Computed values

bixbyite scandium oxide, V_Sc–H_i center, charge -2, C1 symmetry
functional: RPBE at r2SCAN's lattice
length of the defect's H-O bond: 0.993 Å
H...O separation between the hydrogen of the defect and the closest acceptor it points towards: 1.837 Å

zirconium silicate (space group I41/amd, no. 141), Al_Si–H_i center, charge 0, C1 symmetry
functional: r²SCAN
length of the defect's H-O bond: 0.985 Å
H...O separation between the hydrogen of the defect and the closest acceptor it points towards: 1.953 Å
total magnetic moment (spin contribution): 0 Bohr magnetons